Computed values

## rhombohedral Sc₂Ir₃Si (R3̄m, rhombohedral)
DFT-r2SCAN results
n(Sc 3d) per atom summed over filled states: 1.8
centroid of the occupied Sc 3d PDOS (EF = 0): -2.58 eV
n(Ir 5d) per atom summed over filled states: 8.1
centroid of the occupied Ir 5d PDOS (EF = 0): -3.23 eV
n(Si 3p) per atom summed over filled states: 2.8
centroid of the occupied Si 3p PDOS (EF = 0): -4.83 eV

## rhombohedral Li₃BaMnN₃ (R3̄, rhombohedral)
DFT-r2SCAN results
zz component of the Li electric-field-gradient tensor in its principal axis system: 0.118 ×10²¹ V/m²
asymmetry parameter of the electric field gradient at Li: 0.64
size of the Li NMR quadrupolar coupling CQ: 0.114 MHz
Li NQR frequency ν_NQR (highest line): 0.061 MHz
zz component of the Ba electric-field-gradient tensor in its principal axis system: -13.2 ×10²¹ V/m²
asymmetry parameter of the electric field gradient at Ba: 0.00

## monoclinic technetium trioxide fluoride (P2₁/c, monoclinic)
r2SCAN+rVV10 results
in-plane electron effective mass: 4.6 m_e
DOS effective mass md* of the conduction band: 6.4 m_e
Nc at room temperature: 4.1e+20 cm^-3
gap to the next-higher conduction band: 0.00 eV
hole effective mass mh*: 5.9 m_e
in-plane mh*: 5.7 m_e

## FeNi9Si2 (P4/mmm)
DFT-r2SCAN results
ε″ (interband, 0.5 eV): 47
ε″ (interband, 0.75 eV): 67
ε″ (interband, 1 eV): 72
ε″ (interband, 1.25 eV): 66
ε″ (interband, 1.5 eV): 47
ε″ (interband, 2 eV): 29

## orthorhombic BaGe₆N₈ (Imm2, orthorhombic)
DFT-r2SCAN results
ΔE(VB1–VB2): 0.17 eV

## Co3(AsO4)2 (I-4)
r2SCAN+U shifted to the HSE06 gap results
direct absorption edge (α = 1 μm⁻¹): 4.17 eV
calculated offset of the absorption onset above the band gap: 0.70 eV
direct absorption edge (α = 10 μm⁻¹): 5.02 eV
absorption coefficient at 589 nm from direct transitions: 0.00 per μm
ideal solar conversion efficiency of a 0.5 micron thick PV cell without phonon-assisted absorption: 0.1 %

## Tl2MnUCl8 (P2/m)
r2SCAN+U+rVV10 results
Mn-site μ_spin magnitude (incl. SOC): 4.38 μB
U-site μ_spin magnitude (incl. SOC): 1.77 μB
net μ_spin (SOC): 6.89 μB per formula unit

## La2SiO5 (P21/c)
r2SCAN shifted to the HSE06 gap results
static index of refraction (electronic only): 1.86
electronic dielectric constant: 3.46
index of refraction at 589 nm: 1.89
zero-frequency electronic birefringence Δn(0): 0.045
double refraction for 589 nm light: 0.047
Abbe number (νd): 48
measured: refractive index = 1.875 (at 589 nm, greatest principal value)

## orthorhombic ZnPd₂AuO₆ (Cmmm, orthorhombic)
DFT-r2SCAN results
d ln μ/d ln V of the magnetic moment μ: 0.19
bulk modulus: 193 GPa

## orthorhombic Sr₃SiCl₂ (Immm, orthorhombic)
r2SCAN+rVV10 shifted to the HSE06 gap results
static index of refraction (electronic only): 3.00
electronic dielectric constant: 9.00
index of refraction at 589 nm: 2.70
zero-frequency electronic birefringence Δn(0): 0.529
double refraction for 589 nm light: 1.068
direct absorption edge (α = 1 μm⁻¹): 0.55 eV

## triclinic Sr₄Zr₄O₁₁ (P1, triclinic)
DFT-HSE06 results
calculated Eg^dir: 1.28 eV
calculated band gap including spin-orbit coupling: 1.14 eV

## tetragonal Pd₅Pt₄Zn₄ (I4/m, tetragonal)
DFT-r2SCAN results
calculated band gap including spin-orbit coupling: 0.00 eV

## tetragonal CuMgF₄ (I4/mcm, tetragonal)
r2SCAN+U results
hull distance: 76 meV atom⁻¹
density ρ: 4.37 g/cm^3

## cubic Nb₆VSn (Pm3̄, cubic)
DFT-r2SCAN results
d ln μ/d ln V of the magnetic moment μ: 4.33
bulk modulus: 170 GPa

## trigonal Fr₃Hg₂F₉ (P3̄m1, trigonal)
DFT-r2SCAN results
calculated Eg^dir: 0.20 eV
calculated band gap including spin-orbit coupling: 0.19 eV

## tetragonal Ba₂Pt₄Sn₃Ge (P4̄m2, tetragonal)
DFT-r2SCAN results
unscreened plasma frequency: 4.17 eV
vF,rms: 5.81 ×10⁵ m/s
ρ·λ: 17.0 ×10⁻¹⁶ Ω m²
ωp,min: 2.32 eV
maximum Drude plasma frequency: 4.83 eV
ρλ product along the best axis: 12.5 ×10⁻¹⁶ Ω m²